Simulation summary

## pyrochlore indium germanate
DD-RSH-CAM with spin-orbit coupling results
theoretical smallest vertical gap relative to the band gap Eg, both from DD-RSH-CAM: 0.00 eV

## cubic EuO (europium monoxide) (Fm-3m)
HSE06 results
theoretical Eg: 0.00 eV
measured: band gap 1.12 eV (rocksalt, 298 K)

## TlTiWO5F (Ima2)
the study of doping limits (r²SCAN, against HSE06's band edges) results
n-type Fermi-level pinning position below the conduction band edge: 1.24 eV
p-type pinning level E_pin − E_VBM: 2.27 eV

## tetragonal barium copper antimonide (BaCuSb2) (P4/nmm), (100) surface plane
r²SCAN+rVV10 results
surface formation energy: 0.65 J/m2

## monoclinic potassium gallium sulfide (K3GaS3) (P2_1/c)
r²SCAN results
density: 2.41 g/cm3
energy above the convex hull of competing phases: -22 meV per atom
E_coh per atom: 3.36 eV atom⁻¹

## scheelite-type yttrium arsenate
HSE06 results
remark: the crystal is unstable
ΔE for O2 release: 4.49 eV per molecule

## rhombohedral In3TeSe3 (R-3)
r²SCAN+rVV10 results
atomic volume: 29.6 Å3/atom

## MnIr2 (C2/m)
r²SCAN results
shear modulus μ: 159 GPa
Young's modulus E: 394 GPa

## monoclinic Ga3BN4 (Cm)
r²SCAN results
density: 5.77 g/cm3
energy above the convex hull of competing phases: 271 meV per atom
E_coh per atom: 4.80 eV atom⁻¹

## orthorhombic bismuth niobate, Cu_i center
r²SCAN, against HSE06's band edges results
donor ionization energy: 0.85 eV
energy of the defect's acceptor level (E_VBM = 0): 3.50 eV
deepest defect level measured from the nearest band edge: 1.87 eV

## Ta4AlC3 MAX phase, B_i center
r²SCAN results
remark: with one C atom pushed out of its site, with the framework broken
Eb of one added B atom: -1.42 eV

## monoclinic scandium oxide (Sc5O2) (C2/m)
r²SCAN+rVV10 results
magnetization M: 0.00 Bohr magnetons per atom

## orthorhombic Te2SeO7 (Pmn2_1)
G0W0 with the Bethe-Salpeter equation (from r²SCAN) results
G0W0-BSE energy of the first direct exciton: 4.64 eV
theoretical binding energy of the exciton associated with the optical gap: 0.66 eV

## La12CoNi23Rh36 (P-6m2)
r²SCAN results
magnetization M: 0.03 Bohr magnetons per atom

## kawazulite (Bi2Te2Se)
r²SCAN+rVV10 results
theoretical Eg (freestanding monolayer): 1.16 eV

## tetragonal tantalum sulfide (Ta5S2) (I4/mmm)
r²SCAN+rVV10 results
shear modulus μ: 64 GPa
Young's modulus E: 161 GPa

## cubic ErAl2 (erbium dialuminide) (Fd-3m), (110) surface plane
r²SCAN results
surface formation energy: 1.48 J/m2

## orthorhombic intermetallic Li4SrCu2 (010) surface (Cmmm)
the study of adsorption in HSE06 (starting from r²SCAN's structures) results
hydrogen adsorption energy calculated with the HSE06 hybrid functional: -0.691 eV
adsorption energy E_ads of CO calculated with the HSE06 hybrid functional: -1.14 eV
HSE06-calculated ΔE_H* − ΔE_CO*: 0.45 eV

## tetragonal platinum tin silicide (Pt5SnSi) (P4/mmm), (111) surface plane
r²SCAN results
surface formation energy: 1.66 J/m2

## hexagonal intermetallic SrIn3 (P6_3/mmc)
PBEsol results
magnetization M: 0.00 Bohr magnetons per atom

## monoclinic copper indium telluride (CuIn5Te8) (C2)
HSE06 results
magnetization M: 0.00 Bohr magnetons per atom

## cubic intermetallic V3Ni (Pm-3n)
r²SCAN results
shear modulus μ: 105 GPa
Young's modulus E: 269 GPa

## ZrCuSiAs-type LaZnAsO
HSE06 with spin-orbit coupling where it matters, averaged at 300 K, over all directions results
⟨mh*⟩ (HSE06): 0.49 m₀

## orthorhombic thorium hafnium nitride (ThHf4N6) (Cmcm), (001) surface plane
r²SCAN results
work function Φ: 2.99 eV